DFT results

InGaZnO₄ (amorphous, quench rate = 3 K/ps), O atom (bonded to 1 In, 2 Ga and 1 Zn; 2.79 Å from the defect) at an O vacancy holding one H (charge +1; as H on metal; the missing O was bonded to 2 Ga and 1 Zn; nearest metals Ga at 1.8 Å, Ga at 2.0 Å, Zn at 2.7 Å, Zn at 2.9 Å and Zn at 3.2 Å) | r2SCAN (remark: such values missed their lab check; a learned potential made the glass) | ¹⁷O quadrupolar coupling constant C_Q: 2.24 MHz | EFG asymmetry parameter η: 0.52